Crystal  Symmetry  System  Theory  Remark  Result
α-quartz SiO2  P3_221, No. 154  (v_{O}–v_{Si}) defect complex, spin-polarized, total moment 1 μB at charge state +1 and 0 μB at charge state 0  HISS  one charge is never the lowest (negative U); such barriers missed their lab check, and real ones can be far lower  classical capture barrier from the configuration-coordinate curves (hole capture at charge 0) 0.01 eV; Marcus capture barrier (hole capture at charge 0) 0.01 eV
amorphous InGaZnO4 with 6.9 OH groups/nm²  -  surface Ga atom (bonded to 5 O; 4.4 Å below the adsorbate-free surface's top heavy atom) beside intact adsorbed MgCp2, coverage 0.86 × 10¹⁴ cm⁻²  HSE06 ΔSCF on r2SCAN+rVV10 geometries  its lab check passed, but had no case like this; one small patch, and a learned potential made the glass; the surface is metastable, as it has a lower form; partly dissociated, with a bond stretched by over 18%; its calibration, in a metal, may not carry over; a bond of the surface opens  core-level Ga 2p3/2 binding energy (from the vacuum level of the adsorbate-free surface, calibrated to one measured line) 1122.12 eV
(110) face of bare molybdenum  -  ordered monolayer of the amine C10H6F17N (R-NH2 → RNH2*, R = 1H,1H,2H,2H-perfluorodecyl)  rev-vdW-DF2  not checked against measurements; a small difference, which magnifies errors  reaction energy per added molecule (on going from 2.38 to 2.86 per nm², negative if favourable) -1.7 eV; reaction energy per added molecule (on going from 2.86 to 3.58 per nm², negative if favourable) -1.2 eV
180° (100) wall between ferroelectric domains of Pca21 orthorhombic HfO2  -  biaxially strained by -2% in the plane normal to the polar axis, with the tetragonal pattern kept and the polar layers offset by half a cell  r2SCAN+rVV10  not checked against measurements  calculated band gap (of a single domain, on the supercell's k-mesh) 5.0 eV; calculated band gap (with the walls, on the supercell's k-mesh) 4.9 eV; valence band edge relative to a single domain's 0.06 eV; conduction band edge relative to a single domain's -0.04 eV